PBEsol predicts that a cadmium-for-gallium substitution (site 1 of 6) in Ga₂NP [Cm, no. 8] (1 in every 12 substituted) has a DOS within ~0.4 eV of E_F of 0.095 states/eV per atom. PBEsol predicts that Mg₂Nb₂O₇ [C2/m, no. 12] has a softest optical mode frequency at q = 0 (negative if unstable) of 35.47 1/cm. SevenNet-0 (machine-learned potential) gives MgZn₂Te₃(110) [C222₁, no. 20] (t_film = 5.9 Å) a surface energy γ of 0.25 J/m². r2SCAN gives BaSrPt₂Te₂ [Imm2, no. 44] a Debye temperature Θ_D from the average sound velocity of 191.9 K. PBEsol+SOC gives V₂MoMn [Pmma, no. 51] a computed electronic band gap of 0.00 eV. PET-MAD-S 1.6 (machine-learned potential) predicts that Ag substituting for Ir (site 1 of 2) in Zr2MnIr2CuAl2 [P-4m2] (1 in 8) has a substitutional energy of 2.45 eV. WC predicts that Pt₄Cu₃Al₃(11-20) [P3m1, no. 156] (t_film = 4.2 Å) has an E_vac − E_F of 4.73 eV. r2SCAN predicts that a silicon-for-germanium substitution in Fe₆BGe₂ [P-62m, no. 189] (1 in every 6 substituted) has a lattice parameter a of 6.263 angstrom, a unit cell dimension c of 2.982 angstrom, a doped-site bond distance d_avg, averaged over the 9 nearest neighbours of 2.419 angstrom and a relative change in volume per atom of -1.004 %. MS1 predicts that NiCu₃Al [R3m, no. 160] has a magnetic moment of 0.08 μB/atom. r2SCAN predicts that CsGaP(100) [Immm, no. 71] (t_film = 3.8 Å) has an electron affinity χ of 1.98 eV. r2SCAN gives a beryllium-for-zinc substitution in InGaZnO₄ [R3m, no. 160] (1 in every 7 substituted) a lattice parameter a of 3.297 angstrom, a unit cell dimension c of 25.48 angstrom, a doped-site bond distance d_avg, averaged over the 4 nearest neighbours of 1.724 angstrom and a relative change in volume per atom of -1.869 %. HSE06 predicts that SrCaCr₂O₈(100) [I-4m2, no. 119] (t_film = 3.7 Å) has a computed electronic band gap of 4.51 eV.